Task: estimate the r2SCAN result for Y2GeS5 (space group P21/c).
Answer: elastic constant C44 28.4 GPa, elastic constant C55 31.5 GPa, elastic constant C66 35.3 GPa, elastic constant C15 -12.2 GPa, elastic constant C25 11.2 GPa and elastic constant C35 3.2 GPa

Q: What does r2SCAN+rVV10 give for the strontium selenide SrSe₂ (space group #15)?
A: The mean atomic volume is 28.8 Å³/atom.

Task: estimate the r2SCAN+U shifted to the HSE06 gap result for the strontium manganese oxide Sr₂MnO₄ (space group #139).
Answer: ordinary refractive index at 589 nm 2.40 and refractive index nc at 589 nm 2.33

Task: estimate the r2SCAN+rVV10 result for the thallium calcium iodide Tl₂Ca₃I₈ (space group #12).
Answer: Vzz at the Tl nucleus -6.66 ×10²¹ V/m² and EFG asymmetry parameter η at the Tl site 0.35

Task: estimate the r2SCAN result for NaMg3Al6Si6O18(BO3)3(OH)4 (space group R3m).
Answer: average atomic basin volume of sodium from Bader analysis 8.8 Å³, average atomic basin volume of magnesium from Bader analysis 4.5 Å³, average atomic basin volume of aluminum from Bader analysis 3.2 Å³, average atomic basin volume of hydrogen from Bader analysis 2.8 Å³, average atomic basin volume of silicon from Bader analysis 2.7 Å³ and average atomic basin volume of boron from Bader analysis 1.4 Å³

Q: What does r2SCAN+U give for Ba2YFeO6 (space group Fm-3m)?
A: The linear pressure coefficient of Eg is 38.9 meV/GPa, the calculated bandgap volume deformation potential αV is -5.52 eV, the calculated logarithmic volume derivative of the minimum direct bandgap is -5.51 eV, the d ln M/d ln V is 0.82 and the B is 142 GPa.

Q: What does r2SCAN give for the strontium copper vanadium selenide SrCuVSe₃ (space group #11)?
A: The NN Cu–Se separation is 2.40 Å, the NN V–Se separation is 2.59 Å and the NN Sr–Se separation is 3.07 Å.

Q: What does r2SCAN+rVV10 give for CuAuCl4 (space group C2/c)?
A: The E_hull is 37 meV per atom, the atomization energy per atom is 2.77 eV atom⁻¹, the mass density is 4.44 g cm⁻³ and the ΔHf (incl. SOC) is -0.582 eV atom⁻¹.

Q: What does r2SCAN+rVV10 shifted to the HSE06 gap give for C₁₁H₈Cl₂CuN₂O (space group #2)?
A: The direct-transition absorption onset at α = 1 × 10⁴ cm⁻¹ is 2.95 eV, the calculated absorption edge offset above Eg is 0.06 eV, the direct-transition absorption onset at α = 10 × 10⁴ cm⁻¹ is 4.24 eV, the direct absorption coefficient at 589 nm is 0.00 per μm and the ideal solar cell efficiency for a 0.5 μm thick absorber with direct absorption only is 4.2 %.

Task: estimate the r2SCAN result for Co3AlSi5 (space group C2/c).
Answer: ρλ figure of merit along the worst transport axis 13.1 ×10⁻¹⁶ Ω m²

Task: estimate the r2SCAN+rVV10 result for AsBi₂Se (space group #166).
Answer: electron occupation of the 6s subshell per bismuth atom 1.9, centre of gravity of the occupied Bi 6s states with respect to the Fermi energy -11.20 eV, electron occupation of the 6p subshell per bismuth atom 2.6, electron occupation of the 4s subshell per arsenic atom 1.8, centre of gravity of the occupied As 4s states with respect to the Fermi energy -11.02 eV and electron occupation of the 4p subshell per arsenic atom 3.6

Q: What does r2SCAN give for ScRuIrAl (space group F-43m)?
A: The CIE 1976 lightness is 75, the color coordinate a* is -7, the yellowness (b*) is 17 and the chroma in the CIE L*a*b* colour space is 19.